PW91 gives the ordered In₀.₅Al₀.₅GaS₃ (010) surface (space group Cm) (5.5-Å-thick slab) a valence band maximum below the vacuum level of 5.8 eV. DFT (r2SCAN) gives the ordered Mg₀.₂Hg₀.₆Zn₀.₂Te (100) surface (space group Imm2) (6.8-Å-thick slab) a valence band maximum below the vacuum level of 5.2 eV. HSE06+D3(BJ) predicts that a sheet of Bi4SeTe5 has a valence band maximum below the vacuum level of 5.7 eV. PBE+D3(BJ) predicts that the Al₆As₅P (010) surface (space group Cm) (18.1-Å-thick slab) has a valence band maximum below the vacuum level of 5.3 eV. DFT (LDA) predicts that a sheet of WMo2S6 (space group Cm) (1 layer) has a valence band maximum below the vacuum level of 6.1 eV. hybrid DFT (HSE06) gives the (110) surface of zinc-blende CdSe (space group F-43m) (10.7 Å film) a valence band maximum below the vacuum level of 6.2 eV. As measured, CdSe (phase not stated) has an ionisation energy of 6.62 eV (single crystal, (110) face, 1x1 surface). DFT (r2SCAN) predicts that the (11-20) surface of Cd2SSe (space group P3m1) (4.2 Å film) has a valence band maximum below the vacuum level of 6.3 eV. LAK predicts that the ordered Ga₀.₅In₀.₅Sb (112̄0) surface (space group P3m1) (6.8-Å-thick slab) has a valence band maximum below the vacuum level of 5.0 eV. PBEsol+D3(BJ) gives a 2D sheet of Bi₂Te₃ (dibismuth tritelluride) (space group R3̄m) (3L) a valence band maximum below the vacuum level of 4.9 eV. Measurements on Bi2Te3 (R-3m) find an ionisation energy of 5.3 eV (photoemission threshold). DFT (PBEsol) gives the SnPbSSe (112̄0) surface (space group R3m) (6.3-Å-thick slab) a valence band maximum below the vacuum level of 4.3 eV. RPBE gives the AlIn₂P₂As (112̄0) surface (space group P3m1) (6.2-Å-thick slab) a valence band maximum below the vacuum level of 5.1 eV. DFT (PBE) gives a V_Se[0] center in a sheet of WSeTe (36 atoms per supercell) (remark: doubtful) a valence band maximum below the vacuum level of 5.2 eV. PBEsol+D3 gives a sheet of BiSbSe2Te (space group C2/m) (1 layer) a valence band maximum below the vacuum level of 5.5 eV. DFT (PBE) gives the TlCsClI (110) surface (space group P4mm) (10.6-Å-thick slab) a valence band maximum below the vacuum level of 5.0 eV. revTPSS predicts that a (001) film of ZnP2 (about 14 Å thick, with Sb for the outermost P) has a valence band maximum below the vacuum level of 4.4 eV. HSEsol predicts that a 2D sheet of ordered WS₁.₅Se₀.₅ (space group P2₁/m) (2L) has a valence band maximum below the vacuum level of 5.9 eV.